Computed values

Compound & Case & Functional & Remark & Result \\
\hline
the reaction Ir(CH2CHCHCH2)(Cp)* → Ir(CH2CHCCH2)(Cp)* + H* on Ir(111) precovered with 1.9 (Cp) per nm² & 1.61 nm² cell & harmonic transition-state theory on RPBE//rev-vdW-DF2 & the layer has a lower arrangement that the search missed; may be too fast, as any rise to the separated fragments isn't counted; the reactant is unbound in this method, so this means little & log10 of the forward rate constant in s⁻¹ at 200 °C 6.5; log10 of the forward rate constant in s⁻¹ at 300 °C 7.5; log10 of the forward rate constant in s⁻¹ at 400 °C 8.3 \\
reaction Rh(MeCp)(chd)* + O* → Rh(cyclo[CH2CHCHCHCHCH])(MeCp)* + OH* on Rh(111) precovered with 7.6 O per nm² & 1.57 nm² cell, chd: 1,3-cyclohexadiene & harmonic transition-state theory on r²SCAN+rVV10//rev-vdW-DF2 & the same calculation in rev-vdW-DF2 missed its lab check on clean surfaces' barriers; includes a transfer of charge that depends on the cell, and is probably overstated; the layer has a lower arrangement that the search missed; the layer rearranges into a higher form than its reference, and a lower one may exist; the search may have missed a lower arrangement of the layer; the slab's lower magnetic state isn't used; may be too fast, as any rise to the separated fragments isn't counted & log10 of the forward rate coefficient in s⁻¹ per surface site at 200 °C, for unit coverages of the reactants 7.8; log10 of the forward rate coefficient in s⁻¹ per surface site at 300 °C, for unit coverages of the reactants 8.7; log10 of the forward rate coefficient in s⁻¹ per surface site at 400 °C, for unit coverages of the reactants 9.3 \\